DFT results

Formula; Symmetry; System; Method; Remark; Result; experimental value
LaU3As4; Pm-3m, No. 221; -; SevenNet-0 (machine-learned potential); -; volume per atom 25.5 A^3/atom; -
Cd4HgSeTe4; Cm; -; HISS; -; CBM effective mass 0.09 mₑ; -
(010)-oriented La2S3 surface; C2/m, No. 12; slab thickness = 18.9 Å; r2SCAN; -; calculated band-gap energy 2.54 eV; bulk La2S3 (phase not stated): band gap = 2.77 eV
(100)-oriented Y3Sc7 surface; C2/m, No. 12; slab thickness = 8.3 Å; HISS; -; D(E) averaged from about 0.2 eV below to about 0.2 eV above EF 1.549 states/eV per atom; -
(101)-oriented ScCuOS surface; P4/nmm, No. 129; slab thickness = 13.2 Å; sX-LDA; doubtful: the cells may differ in a second way, such as a distortion that only some of them made, so their differences needn't come from the stated change; CBM depth below vacuum 3.39 eV; -
BaIr2B2; I4/mmm; O substituting for B, 1 in 10; SevenNet-0 (machine-learned potential); -; substitution energy -2.41 eV; -
Ta2O5; Pmmn; Cr substituting for Ta, 12.5% Cr; mTASK; -; "net spin magnetization integrated over the cell 1.011 Bohr magnetons; largest single-site spin moment (m_max) 1.531 Bohr magnetons"; -
As2OS2; P1, No. 1; atomically thin sheet, 2-layer-thick film; rVV10; -; CBM depth below vacuum 4.22 eV; -
W3Cr; Fm-3m, No. 225; chromium-site vanadium, site fraction 1/8; SevenNet-l3i5 (machine-learned potential); -; substitution energy -0.60 eV; -
delta-AuSn; -; Ag_Au, dopant: Ag, 6.25%; r2SCAN; -; D(E) averaged from about 0.4 eV below to about 0.4 eV above EF 0.321 states/eV per atom; -
Cu3SbS4; P-43m, No. 215; -; PBEsol; -; "D(E) averaged from about 0.4 eV below to about 0.4 eV above EF 0.355 states/eV per atom; Hill shear modulus 24.62 GPa; E_Hill 67.11 GPa; elastic modulus C11 103.1 GPa; elastic modulus C12 70.98 GPa; elastic modulus C44 32.79 GPa"; -
(100)-oriented TaRuO4 surface; I4_1md, No. 109; slab thickness = 10.2 Å; HSE06; doubtful; calculated band-gap energy 0.64 eV; -
(010)-oriented Ti7Nb3 surface; C2/m, No. 12; slab thickness = 9.2 Å; HSE06; -; D(E) averaged from about 0.2 eV below to about 0.2 eV above EF 1.093 states/eV per atom; -
Ni2ZrGe2; P4/nmm, No. 129; -; r2SCAN; -; volume per atom 14.6 A^3/atom; -
Zn2VO4; Fd-3m, No. 227; -; BEEF-vdW; -; largest single-site spin moment (m_max) 0.988 Bohr magnetons; -
Pb4SnSTe4; C2/m, No. 12; neutral Sn_i, pure-element reservoirs, 30-atom supercell; PBEsol; -; ΔEf 2.27 eV; -
LaPdGe2; Cmcm, No. 63; -; r2SCAN; -; heat of formation -0.89 eV per atom; -
(11-20)-oriented InGa4AsSb4 surface; R3m, No. 160; slab thickness = 6.5 Å; BEEF-vdW; -; CBM depth below vacuum 4.66 eV; -
(11-20)-oriented YNi2Cu surface; R-3m, No. 166; slab thickness = 4.0 Å; SOGGA; doubtful: it includes the strain energy of another functional's geometry; surface energy σ 1.85 J m⁻²; -
La3ZnN; -; (11-20)-oriented film, with a thickness of about 11 Å, orientation given in the ordered crystal's own axes; WC; -; E_vac − EF 1.25 eV; -
AgBSe2; P-1, No. 2; atomically thin sheet, 1-layer; r²SCAN+D3(BJ); -; ionization potential 5.82 eV; -
NbWB; Cmcm, No. 63; -; SevenNet-l3i5 (machine-learned potential); -; volume per atom 13.0 A^3/atom; -
Al5P2AsSb2; Imm2, No. 44; -; optB88-vdW; doubtful: it includes the strain energy of another functional's geometry; heat of formation -0.48 eV per atom; -
15R-SiC; -; -; TM; -; "calculated maximum bandgap in the neighbourhood of the Fermi energy 1.891 eV; calculated energy separation between the highest filled and lowest empty states 1.891 eV"; band gap = 3.0 eV (15R, indirect)